{"formula": "β-Si3N4", "sg": "P63/m, #176", "case": "Os dopant on a Si site, charge +1, spin 1/2, about Cs symmetry, nucleus: Os with 4 N at 1.84 to 1.96 Å, part of the defect and with the most spin", "xc": "HSE06", "remark": "transition-metal guests' couplings missed their lab check; much of the isotropic part may be the PAW potential's error; the PAW potential made test molecules' isotropic parts too large; the orbital term is left out, and may be large; the isotropic part lacks core polarization; in a test radical the isotropic part was over 25% off the all-electron value", "isotropic hyperfine interaction constant for the osmium-189 nucleus [MHz]": -273}
{"formula": "bixbyite In2O3", "case": "Os dopant on an In site, charge +2, spin 3/2, on the In site with 6 O at a mean 2.18 Å, about S6 symmetry, nucleus: Os with 6 O at 1.97 to 1.98 Å, part of the defect and with the most spin", "xc": "PBEsol on HSE06 geometries", "remark": "transition-metal guests' couplings missed their lab check; much of the isotropic part may be the PAW potential's error; the PAW potential made test molecules' isotropic parts too large; the orbital term is left out, and may be large; the isotropic part lacks core polarization", "isotropic hyperfine interaction constant for the osmium-189 nucleus [MHz]": -153}